Within DFT (r2SCAN), the 119Sn Mössbauer spectrum of NiMn3Sn2(PO4)6 (P1) is found to have a ⟨δ⟩ relative to CaSnO3 or SnO2 of 0.03 mm/s.
Tin-119 Mössbauer spectra of Ca3Ni2Sn3 (#63) was studied in DFT (r2SCAN), where its ⟨δ⟩ relative to CaSnO3 or SnO2 equals 1.90 mm/s.
Within r2SCAN+rVV10, tin-119 Mössbauer spectra of GaSn4Te5 (#71) is found to have a ⟨δ⟩ relative to CaSnO3 or SnO2 of 3.32 mm/s.
Within DFT (r2SCAN), tin-119 Mössbauer spectra of Y7Co6Sn23 (#164) is found to have a ⟨δ⟩ relative to CaSnO3 or SnO2 of 2.13 mm/s.
Tin-119 Mössbauer spectra of Sr2Rh4PdSn3 (#115) was studied in DFT (r2SCAN), where its ⟨δ⟩ relative to CaSnO3 or SnO2 equals 1.75 mm/s.
Within r2SCAN+rVV10, tin-119 Mössbauer spectra of skutterudite Sn3Ir2Te3 (#148) is found to have a ⟨δ⟩ relative to CaSnO3 or SnO2 of 2.13 mm/s.
Within r2SCAN+rVV10, tin-119 Mössbauer spectra of BaZnSnS4 (#43) is found to have a ⟨δ⟩ relative to CaSnO3 or SnO2 of 1.32 mm/s.
Within r2SCAN+rVV10, tin-119 Mössbauer spectra of Ag4Hg3Sn2Se9 (#1) is found to have a ⟨δ⟩ relative to CaSnO3 or SnO2 of 1.72 mm/s.
Within DFT (r2SCAN), tin-119 Mössbauer spectra of ErMn6Sn6 (#191) is found to have a ⟨δ⟩ relative to CaSnO3 or SnO2 of 1.90 mm/s.
Tin-119 Mössbauer spectra of FeSn3(PO4)6 (#146) was studied in DFT (r2SCAN), where its ⟨δ⟩ relative to CaSnO3 or SnO2 equals -0.36 mm/s.
Within r2SCAN+rVV10, tin-119 Mössbauer spectra of Sn4TeS3 (#6) is found to have a ⟨δ⟩ relative to CaSnO3 or SnO2 of 3.23 mm/s.
Tin-119 Mössbauer spectra of Yb2Au3Sn2 (#166) was studied in DFT (r2SCAN), where its ⟨δ⟩ relative to CaSnO3 or SnO2 equals 1.84 mm/s.
Tin-119 Mössbauer spectra of Tm3Cu4Sn4 (#12) was studied in DFT (r2SCAN), where its ⟨δ⟩ relative to CaSnO3 or SnO2 equals 1.67 mm/s.
Within DFT (r2SCAN), tin-119 Mössbauer spectra of Sc3Sn4 (#63) is found to have a ⟨δ⟩ relative to CaSnO3 or SnO2 of 2.05 mm/s.
Tin-119 Mössbauer spectra of FeNi12Sn3 (#123) was studied in DFT (r2SCAN), where its ⟨δ⟩ relative to CaSnO3 or SnO2 equals 1.39 mm/s.
Tin-119 Mössbauer spectra of Ba2Sr2Sn15 (#166) was studied in DFT (r2SCAN), where its ⟨δ⟩ relative to CaSnO3 or SnO2 equals 2.59 mm/s.